r2SCAN+rVV10 gives Ti-substituted Hf0.5Zr0.5O2 with the tetragonal P42/nmc structure and an Ti cation fraction of 12.5% (Hf14Zr14Ti4O64 SQS supercell, one configuration, matched to the polar phase's (111) plane at +2% biaxial strain, own lowest-energy orientation) (remark: the tetragonal cell is distorted, and is tetragonal only on average) an average transverse effective charge Z*_T of Ti of 5.27 e, an average transverse effective charge Z*_T of Hf of 5.30 e, an average transverse effective charge Z*_T of Zr of 5.38 e and an average transverse effective charge Z*_T of O of -2.67 e.